DFT results

Compound  Symmetry  Theory  Hole mass (along a) [m_e]  Hole mass (along b) [m_e]
C7H6ClN3  P21/c  r2SCAN+rVV10  1.5  2.7